r²SCAN+rVV10 on rev-vdW-DF2 geometries run on α-quartz SiO2(0001) with 9.7 geminal silanols per nm², ordered monolayer of the aminosilane C15H35NSi (O-H* + R-SiMe2(NMe2) → O-SiMe2R* + HNMe2, R = undecyl), 1.95 molecules per nm², 2 per cell (remark: this kind of calculation missed its lab check; such changes were mostly too negative) finished: change in work function on coating (the step in the vacuum level, with no band bending) = -0.89 eV
DD-RSH-CAM + a hydrogenic model with r²SCAN's band mass run on trigonal Te, substitutional germanium (remark: an unsure finite-size correction; spin-orbit coupling matters here, and is left out; this method missed its lab check) finished: transition level above valence band (-1/-2) = 0.00 eV, transition level below conduction band (-1/-2) = 0.44 eV
HSE06 on r²SCAN+rVV10 geometries run on anatase-type TiO2 containing 2 interstitial H and 2 Ti-site Y for every 8 formula units, stress-free P1 structure, lowest-energy arrangement identified (remark: not checked against measurements; the anatase cell is partly reconstructed) finished: calculated band gap = 4.2 eV
r²SCAN+rVV10 run on CO substituting for N in freestanding monolayer h-BN (remark: depends on the cell's size; not checked against measurements) finished: formation energy when neutral (from graphite, O2 gas and N2 gas) = 3.14 eV
r²SCAN+rVV10 run on bare amorphous InGaZnO4, etch step *ZnCl + HCl(g) → *ZnCl-Cl + H (on 1 O) (HCl splitting its H-Cl bond; once the site has reacted with 1 HCl), at a site with one Zn that starts bonded to O at 1.96, O at 1.97, O at 2.05 and Cl at 2.30 Å, 1.16 nm² cell (remark: one patch of a glass that a learned potential made; the reference surface relaxed to a lower form) finished: length of the new Zn-Cl bond in the product = 2.23 Å
r²SCAN with a full core hole run on amorphous phase of In-Ga-Zn-O with 1:3:2 cation stoichiometry, O atom (neighbours Ga at 1.87 Å (which has 4 O), Zn at 1.95 Å (4 O), In at 2.15 Å (6 O), In at 2.24 Å (6 O)), undefected host, quenched structure no. 2, broadening width 1 eV, energies corrected to reproduce the experimental peak in ZnO (remark: not checked against measurements; a learned potential made the glass) finished: peak cross-section of the O K-edge absorption (1st of 2 peaks) = 1.12 Mb, peak cross-section of the O K-edge absorption (2nd of 2 peaks) = 0.86 Mb
r²SCAN+rVV10//rev-vdW-DF2 run on dissociation of adsorbed SiHCl into adsorbed SiH and Cl on Mo(110) (remark: the same calculation in rev-vdW-DF2 missed its lab check; the barrier may be far too high, as the path may not begin at the reactant's lowest pose) finished: activation barrier from the adsorbed reactant = 0.49 eV
ωB97M-V/SMD//B3LYP-D4 run on cleavage of the Si–O bond in Si(CH3)(OH)2-OSiH3, a molecular model of low-k organosilicate glass, by the H2F3⁻ ion in water, 3 additional explicit water molecules, 1 M etchant, associative mechanism (remark: this method missed its lab check) finished: Gibbs energy of the reactant complex relative to the separated reactants (25 °C) = 9.3 kJ/mol, Gibbs energy of the first transition state relative to the separated reactants (Si-F forms and H transfer, 25 °C) = 51.7 kJ/mol, Gibbs energy of the first intermediate relative to the separated reactants (adduct, 25 °C) = 28.3 kJ/mol, Gibbs energy of the second transition state relative to the separated reactants (H transfer, 25 °C) = 44.7 kJ/mol, Gibbs energy of the second intermediate relative to the separated reactants (adduct, 25 °C) = 44.5 kJ/mol, Gibbs energy of the third transition state relative to the separated reactants (Si-O breaks and 2 H transfers, 25 °C) = 49.7 kJ/mol
optB88-vdW//rev-vdW-DF2 run on Ti(NH2)Br3* → TiBr3* + NH2* on N/Ti-terminated TiN(100) (remark: the same calculation in rev-vdW-DF2 missed its lab check) finished: activation barrier from the adsorbed reactant = 1.70 eV
HSE run on wurtzite ZnO (P63mc), interstitial N, net spin 0 μB at charge +3 and 1 μB at charge +2 (remark: the same atoms are lower as another defect; one charge is never the lowest (negative U); the carrier changes its orbital on the way; from an extrapolated curve; such barriers missed their lab check, and real ones can be far lower) finished: classical capture barrier from the configuration-coordinate curves (electron capture at charge +3) = 0.01 eV
optB88-vdW//rev-vdW-DF2 run on decomposition of adsorbed RhO(Me-amd) to adsorbed Rh(Me-amd) and adsorbed O on rhodium (111), Me-amd: N,N'-dimethylacetamidinate (remark: the same calculation in rev-vdW-DF2 missed its lab check) finished: activation barrier from the adsorbed reactant = 0.34 eV
ωB97M-V//ωB97X-D3(BJ) run on gas-phase dissociation SiMeF2⁻ → SiMeF⁻ + F (remark: not checked against measurements) finished: dissociation energy at 0 K = 6.46 eV
GGA-PBEsol run on Co (P63/mmc), under a constant hydrostatic pressure of 8 GPa, in tension along [2-1-10], other stresses relaxed, stress and strain counted from the hydrostatic state finished: transverse strain (perpendicular to the load and to [0001], at 10% tensile strain) = -4.6 %
PBE0-D3(BJ) on r²SCAN+rVV10 geometries run on amorphous Si36F8O68 representing fluorosilicate glass (SiOF) with 7 at.% F, reaction Si-O + HCl → Si-Cl + H-O of one molecule with one Si-O bond, one bond chosen as representative, 1.6 Å long, coordination 3 O + 1 F at the attacked Si and 2 Si at the leaving O, angle at that O 136° (remark: the glass is a bond-switching model) finished: calculated gap of the cell at Γ (before the molecule comes) = 8.45 eV, calculated gap of the cell at Γ (with the molecule beside it, before it reacts) = 8.20 eV, calculated gap of the cell at Γ (in the product) = 8.09 eV
r²SCAN molecular dynamics run on clean Cu(110) surface, recoil ejection of Cu from the surface, kick along the outward normal to the Cu atom, which has 11 Cu-Cu bonds to the surface and lies 1.14 Å below the highest atom, 0.72 nm² cell at 0 K, one trajectory after a recoil of 5.978 eV finished: force pulling the Cu back (at 13.75 fs) = 1.64 eV/Å, force pulling the Cu back (at 25.12 fs) = 0.73 eV/Å, force pulling the Cu back (at 39.34 fs) = 0.17 eV/Å, force pulling the Cu back (at 51.33 fs) = 0.70 eV/Å, force pulling the Cu back (at 66.21 fs) = 1.39 eV/Å, force pulling the Cu back (at 82.55 fs) = 1.72 eV/Å
HSE06-D3(BJ)//r²SCAN+rVV10 run on NH2/NH-terminated amorphous Si3N4 (4.3 NH2/nm², 4.3 NH/nm²), reaction [C2F3O2]* + MoO2Cl2 → Cl* + [C2F3O2]MoO2Cl at a full inhibitor layer of CF3COOH (bound by CF3COOH + NH2* → C2O2F3* + NH3; 3.4 per nm²), less one molecule per cell,, lateral cell area: 1.16 nm² (remark: not checked against measurements; its edge-sharing tetrahedra may be unusually reactive; one patch of a glass that a learned potential made; the slab has a lower form) finished: transition-state energy (relative to the separated reactants) = 0.93 eV, activation barrier (from the adsorbed state) = 1.96 eV, reaction energy (from the separated reactants to the adsorbed products) = 0.01 eV, reaction energy (from the separated reactants to the separated products) = 0.60 eV
HSE run on 4H-SiC, phosphorus replacing silicon complexed with a carbon monovacancy, 4H polytype, charge 0, spin 1/2, on the quasi-cubic site of C and the quasi-cubic site of Si, about Cs symmetry, nucleus: C with 4 Si at 1.87 to 1.89 Å, 1.89 Å from the atom with the most spin finished: principal ¹³C hyperfine value (smallest in size) = 16.2 MHz, principal ¹³C hyperfine value (middle in size) = 17.1 MHz, principal ¹³C hyperfine value (largest in size) = 28.1 MHz, core-polarization part of the isotropic ¹³C hyperfine coupling = -3.20 MHz
r²SCAN run on In2O3 (amorphous), In atom (bonded to 5 O; 3.18 Å from the defect) at an O vacancy (charge +2; the missing O was bonded to 3 In; nearest metals In at 2.2 Å, In at 2.4 Å, In at 2.6 Å, In at 3.2 Å and In at 3.6 Å) (remark: such values missed their lab check, which had only other elements; a learned potential made the glass) finished: quadrupole coupling C_Q of ¹¹⁵In = 270 MHz, field-gradient asymmetry η = 0.48
PBEsol on rescaled r²SCAN geometries run on single F atom inserted into amorphous TiSi, avg. over cells, w/o ZPE (remark: not checked against measurements; a saddle's energy may be too low, if the glass itself settled; for H in metallic glasses such barriers are mostly above the measured ones; a learned potential made the glass) finished: activation energy of permeation (per atom, from F2 gas) = -1.14 eV
CCSD(T)//ωB97X-D3(BJ) run on dissociation of an isolated InO2 molecule into InO and O⁻ upon capture of a free electron (remark: not checked against measurements) finished: thermochemical threshold energy at 0 K = 1.05 eV
HSE06 on r²SCAN geometries run on amorphous phase of In-Ga-Zn-O with 1:3:6 cation stoichiometry, H atom (neighbours Zn at 1.73 Å (which has 3 O), Ga at 1.85 Å (3 O); nearest O at 2.55 and 2.77 Å) at an O vacancy holding one H (charge 0; as H on metal; the missing O was bonded to 1 Ga and 3 Zn; nearest metals Ga at 1.8 Å, Zn at 1.9 Å, Zn at 2.4 Å, Zn at 2.7 Å and Ga at 2.9 Å) (remark: a learned potential made the glass; it may ionize in a larger cell; this form is never the stable one in HSE06) finished: net s spin on the atom (in its PAW sphere) = 0.021 electrons
B2GP-PLYP-D3(BJ)//ωB97X-D3(BJ) run on reaction As(OH)2(g) → As(OH)(g) + OH(g) (remark: not checked against measurements) finished: bond dissociation energy at 0 K = 3.50 eV
ωB97X-D3(BJ) run on exit-channel complex of the gas-phase In(CH3)3 + SiH2Cl2 → In(CH3)2Cl + SiH2ClCH3 ligand exchange, calculated as a singlet finished: entropy at 298 K and 1 bar relative to the separated reactants = -162.4 J/(mol K), In-Cl distance (additional bond between the two reactants) = 2.82 Å, In-Cl Mayer bond order (additional bond between the two reactants) = 0.23, total Hirshfeld charge on the first reactant's atoms = 0.16 e
GGA-PBEsol run on ZrKS2 (R-3m), r2SCAN-relaxed structure (remark: the lattice has imaginary phonons at 295 K in one or more functionals) finished: ballistic conductance per area (across the (0001) plane) = 0.121 ×10¹⁵ S/m², ballistic conductance per area (across the (10-10) plane) = 0.475 ×10¹⁵ S/m², ballistic conductance per area (across the (11-20) plane) = 0.470 ×10¹⁵ S/m², ballistic conductance per area (across the (10-11) plane) = 0.470 ×10¹⁵ S/m²
harmonic transition-state theory on r²SCAN+rVV10//rev-vdW-DF2 run on the reaction CH3NH* → CH2NH* + H* on Si-terminated TiSi(210) (axes b < c < a) (remark: the same calculation in rev-vdW-DF2 missed its lab check on barriers) finished: log10 of the forward rate constant in s⁻¹ (200 °C) = 3.6, log10 of the forward rate constant in s⁻¹ (300 °C) = 5.2, log10 of the forward rate constant in s⁻¹ (400 °C) = 6.3, log10 of the backward rate constant in s⁻¹ (300 °C, per site at unit coverages) = 8.2
LC-ωPBE-D3(BJ)/SMD//B3LYP-D4 run on aqueous-phase scission of the silicon–oxygen bond in Si(OH)2F-OSi(OH)3 (a molecular model for SiO2) by H2SO4, 3 more waters included explicitly, 1 mol dm⁻³ etchant with its components already associated, proceeds associatively (remark: this method missed its lab check) finished: Gibbs energy barrier at 25 °C (largest rise from the reactants or any minimum reached first) = 73.3 kJ/mol, log10 of the Eyring rate per bond in s⁻¹ (25 °C, 1 mol/L of preassociated etchant) = 0.0
ωB97M-V/C-PCM//B3LYP-D4 run on H3O⁺-assisted cleavage of the Y–O bond by HF in water for the YCl2(H2O)-OY(OH)2(H2O) cluster model of Y2O3, with 3 extra waters treated explicitly, 1 mol L⁻¹ preassembled etchant, metal first coordinates the incoming group (remark: this method missed its lab check; the metal has fewer neighbors than in many solids, so may react far more easily than its film; the metal may hold too few waters; ωB97M-V's barriers on metals are below measured ones; forms with a further bridge, which can be much lower, were left out) finished: Gibbs energy barrier at 25 °C (largest rise from the reactants or any minimum reached first) = 72.1 kJ/mol, log10 of the Eyring rate per bond in s⁻¹ (25 °C, 1 mol/L of preassociated etchant) = 0.2
rev-vdW-DF2 run on CHF3 adsorbate on a clean NiAl(110) substrate, coverage 1.08 × 10¹⁴ cm⁻², molecular state (remark: the same calculation in r2SCAN+rVV10 missed its lab check) finished: adsorption energy (negative if bound) = -0.17 eV
RPBE//rev-vdW-DF2 run on reaction Zr(Cp)* + H* → Zr* + CpH* on Si-terminated ZrSi2(021) (axes c < a < b) (remark: only an estimate, as no saddle converged) finished: activation barrier from the separately adsorbed reactants = 3.54 eV
a collision-limit estimate on PBE0-D3(BJ) run on gas-phase reaction InCl2(NEtMe) → InCl(NEtMe) + Cl (remark: not checked against measurements) finished: log10 of an upper bound on the high-pressure rate constant in s⁻¹ (200 °C) = -21.3, log10 of an upper bound on the high-pressure rate constant in s⁻¹ (300 °C) = -14.4, log10 of an upper bound on the high-pressure rate constant in s⁻¹ (400 °C) = -9.6
GGA-PBEsol run on SrTiO3 (perovskite, 4 f.u. cell, 1 Zr in place of Ti), (111) film at +2% biaxial strain, space group P1, pseudocubic axes a ≤ b ≤ c, single domain at 0 K and fixed strain (remark: the same calculation in r2SCAN+rVV10 missed its lab check; for one orientation of the dopants; the cell is polar, so this may be a frozen ferroelectric's response; r2SCAN+rVV10 missed a lab check of how strain shifts anatase's soft mode; omits the quantum motion that keeps real SrTiO3 non-polar) finished: polarization induced by 1 MV/cm (normal to the film, in the softer sense) = 7.85 μC/cm², energy density stored at 1 MV/cm (normal to the film, in the softer sense) = 4.01 J/cm³
BEEF-vdW on rev-vdW-DF2 geometries run on bare (101)-oriented anatase TiO2 substrate, ordered monolayer of the sulfonic acid C6H6O3S (R-SO3H → RSO3* + H*, R = phenyl, H* on a surface anion), coverage 3.45 molecules nm⁻², 2 per surface cell (remark: not checked against measurements) finished: reaction energy per molecule (from the uncoated surface and the gas, negative if favourable) = -1.50 eV